Calculated properties

- ordered CdS$_{0.8}$Se$_{0.2}$ (#8), biaxial ε$_∥$ = +3%, (010) plane: r2SCAN meta-GGA calculated lowest direct bandgap 1.079 eV
- Ta$_2$HfSrO$_8$ (#8): PW91 calculated lowest direct bandgap 3.550 eV